Q: What does PBEsol give for intergranular diffusion of Sb along the Σ5 (210)[001] symmetrical tilt boundary in fcc Rh (remark: the same calculation in r2SCAN missed its lab check)?
A: The E<sub>m</sub>(Sb_Rh–V_Rh) along [001] is 1.62 eV, the E<sub>m</sub>(Sb_Rh–V_Rh) along [1-20] is 2.38 eV, the E<sub>m</sub> of the Sb interstitial/interstitialcy along [001] is 1.25 eV and the E<sub>m</sub> of the Sb interstitial/interstitialcy along [1-20] is 1.84 eV.